DFT-r2SCAN predicts that Rh6IrGa (space group P4/mmm) has a resistivity times mean free path along worst axis of 13.9 ×10⁻¹⁶ Ω m².
DFT-r2SCAN predicts that Sn$_{3}$Rh$_{7}$ (space group C2/m, #12) has a resistivity times mean free path along worst axis of 26.4 ×10⁻¹⁶ Ω m².
DFT-r2SCAN gives Ga$_{3}$Zn$_{2}$Mg$_{2}$ (space group C2/m, #12) a resistivity times mean free path along worst axis of 16.3 ×10⁻¹⁶ Ω m².
DFT-r2SCAN gives Pt$_{2}$MoGe$_{2}$Si (space group Pmc2$_{1}$, #26) a resistivity times mean free path along worst axis of 49.5 ×10⁻¹⁶ Ω m².
DFT-r2SCAN predicts that Al$_{3}$PtSc$_{4}$ (space group P4/mmm, #123) has a resistivity times mean free path along worst axis of 37.0 ×10⁻¹⁶ Ω m².
DFT-r2SCAN gives SnAg$_{3}$Mg (space group Cmcm, #63) a resistivity times mean free path along worst axis of 15.7 ×10⁻¹⁶ Ω m².
DFT-r2SCAN gives SnGaAu$_{4}$ (space group Cmc2$_{1}$, #36) a resistivity times mean free path along worst axis of 14.0 ×10⁻¹⁶ Ω m².
DFT-r2SCAN gives Ca5Si3 (space group I4/mcm) a resistivity times mean free path along worst axis of 162 ×10⁻¹⁶ Ω m².
DFT-r2SCAN predicts that PuRb$_{2}$O$_{5}$ (space group P4/mmm, #123) has a resistivity times mean free path along worst axis of 204 ×10⁻¹⁶ Ω m² and a spin polarisation of current of -100 %.
DFT-r2SCAN gives Sc$_{6}$SiSe$_{2}$S$_{3}$ (space group C2/m, #12) a resistivity times mean free path along worst axis of 20.8 ×10⁻¹⁶ Ω m².
DFT-r2SCAN gives In$_{2}$Ag$_{5}$Mg (space group I4/mmm, #139) a resistivity times mean free path along worst axis of 11.1 ×10⁻¹⁶ Ω m².
DFT-r2SCAN predicts that Co$_{3}$CuS$_{8}$ (space group R$\bar{3}$, #148) has a resistivity times mean free path along worst axis of 41.3 ×10⁻¹⁶ Ω m² and a spin polarisation of current of 99 %.
DFT-r2SCAN gives MgPtCu2 (space group I-4m2) a resistivity times mean free path along worst axis of 12.9 ×10⁻¹⁶ Ω m².
DFT-r2SCAN gives ZnGa8Al5 (space group I-4) a resistivity times mean free path along worst axis of 14.2 ×10⁻¹⁶ Ω m².
DFT-r2SCAN predicts that Ta6MnRu (space group I4/mmm) has a resistivity times mean free path along worst axis of 20.1 ×10⁻¹⁶ Ω m².
DFT-r2SCAN gives LaRh3SnB (space group Cmcm) a resistivity times mean free path along worst axis of 45.3 ×10⁻¹⁶ Ω m².
DFT-r2SCAN predicts that AlCu$_{6}$ (space group R$\bar{3}$, #148) has a resistivity times mean free path along worst axis of 7.96 ×10⁻¹⁶ Ω m².
DFT-r2SCAN predicts that Sn$_{3}$ZnPt$_{4}$Y$_{2}$ (space group P$\bar{4}$m2, #115) has a resistivity times mean free path along worst axis of 34.0 ×10⁻¹⁶ Ω m².
DFT-r2SCAN gives TiV2Rh9 (space group P4/mmm) a resistivity times mean free path along worst axis of 11.2 ×10⁻¹⁶ Ω m².
DFT-r2SCAN predicts that Pt$_{2}$PdRh$_{4}$ (space group R$\bar{3}$m, #166) has a resistivity times mean free path along worst axis of 6.22 ×10⁻¹⁶ Ω m² and a spin polarisation of current of -9 %.
DFT-r2SCAN predicts that shandite Tl$_{2}$Rh$_{3}$S$_{2}$ has a resistivity times mean free path along worst axis of 20.3 ×10⁻¹⁶ Ω m².
DFT-r2SCAN predicts that VTiB$_{2}$ (space group Amm2, #38) has a resistivity times mean free path along worst axis of 15.2 ×10⁻¹⁶ Ω m².
DFT-r2SCAN gives V$_{2}$TiB (space group Cmcm, #63) a resistivity times mean free path along worst axis of 19.8 ×10⁻¹⁶ Ω m².
DFT-r2SCAN predicts that Pd$_{3}$RhSi$_{2}$ (space group Pmc2$_{1}$, #26) has a resistivity times mean free path along worst axis of 46.3 ×10⁻¹⁶ Ω m².
DFT-r2SCAN predicts that Ga$_{2}$Rh$_{4}$MnV (space group P4/mmm, #123) has a resistivity times mean free path along worst axis of 39.7 ×10⁻¹⁶ Ω m² and a spin polarisation of current of 50 %.
r2SCAN+rVV10 gives La$_{8}$AsTe$_{4}$S$_{3}$ (space group R$\bar{3}$m, #166) a resistivity times mean free path along worst axis of 75.9 ×10⁻¹⁶ Ω m².
r2SCAN+rVV10 gives Sr6As2NS (space group P21/c) a resistivity times mean free path along worst axis of 191 ×10⁻¹⁶ Ω m² and a spin polarisation of current of 29 %.
DFT-r2SCAN gives Al$_{3}$IrMg$_{3}$Si$_{2}$ (space group P$\bar{6}$2m, #189) a resistivity times mean free path along worst axis of 12.9 ×10⁻¹⁶ Ω m².
DFT-r2SCAN gives ordered Sr$_{0.8}$Ca$_{0.2}$Au (space group P4/mmm, #123) a resistivity times mean free path along worst axis of 12.7 ×10⁻¹⁶ Ω m².
DFT-r2SCAN predicts that Ga$_{3}$In$_{4}$AuBa$_{2}$ (space group P$\bar{4}$m2, #115) has a resistivity times mean free path along worst axis of 41.5 ×10⁻¹⁶ Ω m².
DFT-r2SCAN gives Zn$_{2}$NbHf (space group P4/mmm, #123) a resistivity times mean free path along worst axis of 22.9 ×10⁻¹⁶ Ω m².
DFT-r2SCAN predicts that Cu$_{4}$ErBa$_{2}$O$_{8}$ (space group Cmmm, #65) has a resistivity times mean free path along worst axis of 696 ×10⁻¹⁶ Ω m².